DFT results

At the DFT-r2SCAN level, the LiAc2AgO4 (10-1) surface (space group P-1, triclinic) shows a surface energy σ of 0.66 J/m2.
According to DFT-r2SCAN, Zn2AlSbSe2 (space group C222, orthorhombic) has a mean atomic volume of 25.0 Å3/atom.
According to DFT-r2SCAN, Ag32Cu15Ge2O4(PO4)15 (space group P1) has an E_f of -1.22 eV per atom.
At the DFT-r2SCAN level, LiLa2CuO2Te2 (space group P-4m2) shows a net magnetic moment μ of 0.00 μ_B/atom.
At the r2SCAN+U level, Li2MoO4 (space group I-42d) shows a rigidity modulus of 23 GPa and a Young's modulus (Y) of 60 GPa.
At the r2SCAN+rVV10 level, AsS2 (space group C222_1, orthorhombic) shows an E_f of 0.02 eV per atom.
At the r2SCAN+U level, Mn11Sb2O14 (space group R-3m, rhombohedral) shows a rigidity modulus of 28 GPa and a Young's modulus (Y) of 69 GPa.
At the OFR2 level, NaNiSn (space group Pnma) shows an E_f of -0.14 eV per atom.
According to RPBE, the (001) surface of Ga2Al7 (space group P4/mmm) has a DFT (RPBE) adsorption energy for Cl* of -0.40 eV.
At the r2SCAN+rVV10 level, YBe2 (space group P6/mmm, hexagonal) shows a mean atomic volume of 16.8 Å3/atom.
According to r2SCAN+U, Co15Cr(TeO3)8F16 (space group P1, triclinic) has a density of 5.42 g/cm³ and an energy relative to competing phases of 23 meV/atom.
At the r2SCAN+D4 level, Lu2Cu2O2(OH)SeS (space group R-3m) shows a density of 7.49 g/cm³, an energy relative to competing phases of 39 meV/atom and a total density of states (TDOS) at E_F of 0.25 per eV per atom.
At the r2SCAN+rVV10 level, the Cs4ZnSe3 (001) surface (space group P2_1/m, monoclinic) shows a VBM depth below vacuum of 2.66 eV.
At the r2SCAN+rVV10, without spin-orbit coupling, averaged at 300 K, over all directions level, K2GeSe3 (space group P2_1/c, monoclinic) shows an average hole effective mass of 1.83 m_e.
At the DFT-r2SCAN level, BaSc2Hf2N5 (space group R-3m, rhombohedral) shows a density of 8.34 g/cm³, an energy relative to competing phases of 56 meV/atom, a cohesion energy of 6.56 eV per atom and a total density of states (TDOS) at E_F of 0.16 per eV per atom.
According to r2SCAN+U, MnTiO4 (space group P2_1/c, monoclinic) has a rigidity modulus of 123 GPa and a Young's modulus (Y) of 315 GPa.
According to r2SCAN+U+rVV10, CuO2 (copper dioxide) (space group P2_1/c, monoclinic) has a calculated bandgap of 0.59 eV.
According to DFT-r2SCAN, a (111) slab of TaB (tantalum monoboride) (space group Cmcm, orthorhombic) has a NH3 adsorption energy ΔE_ads in the molecular state from r2SCAN of -1.39 eV.
According to DFT-r2SCAN, Zr2MoSi4As2 (space group I4/mmm, tetragonal) has a bulk modulus B_0 of 134 GPa.
At the DFT-r2SCAN level, the (100) surface of NiFe2O4 (space group I-42d) shows a surface energy σ of 1.44 J/m2.
According to DFT-r2SCAN, LuCo2Si2 (space group I4/mmm, tetragonal) has a density of 8.33 g/cm³, an energy relative to competing phases of -88 meV/atom, a cohesion energy of 5.35 eV per atom and a total density of states (TDOS) at E_F of 0.39 per eV per atom.
At the r2SCANh level, CuGa15As15I (space group Cm, monoclinic) shows an E_f of -0.42 eV per atom.
According to DFT-r2SCAN, Y3CuSb3 (space group P3m1, trigonal) has a net magnetic moment μ of 0.00 μ_B/atom.
At the r2SCAN+rVV10 level, the SrPb2TeSe2 (01-13) surface (space group P-3m1, trigonal) shows a surface energy σ of 0.45 J/m2.
At the DFT-r2SCAN level, YbNiH3 (space group Pm-3m, cubic) shows a mean atomic volume of 8.5 Å3/atom.
According to DFT-HSE06, Ge2AsP (space group P63mc) has a net magnetic moment μ of 0.00 μ_B/atom.
At the DFT-r2SCAN level, Ta2CSe (space group P-3m1) shows a density of 11.51 g/cm³, a cohesion energy of 7.22 eV per atom and a total density of states (TDOS) at E_F of 0.227 per eV per atom.
At the r2SCAN+rVV10 level, a neutral vacancy on the Te sublattice in In2TeSe4 (space group I4/m, tetragonal) shows a net magnetic moment of the vacancy supercell relative to the pristine supercell of 0.00 Bohr magnetons.
At the the study of adsorption in HSE06 (starting from r2SCAN's structures) level, the Ta3Ru12Ga10Ge (001) surface (space group Amm2, orthorhombic) (remark: on one of two sides that nearly tie) shows an energy of adsorption of CO from the Heyd–Scuseria–Ernzerhof (HSE06) functional of -0.22 eV and a HSE06 adsorption energy difference E_ads(H) − E_ads(CO) of -0.35 eV.
At the DFT-r2SCAN level, Be2GaGeSiN5 (space group Cmc2_1, orthorhombic) shows a rigidity modulus of 152 GPa and a Young's modulus (Y) of 370 GPa.
At the DFT-r2SCAN level, Ti2BiAs (space group P63/mmc) shows a net magnetic moment μ of 0.00 μ_B/atom.
According to r2SCAN+rVV10, Mg10(CN2)9BrCl (space group P-3m1, trigonal) has a layer exfoliation energy of 16.3 meV Å⁻².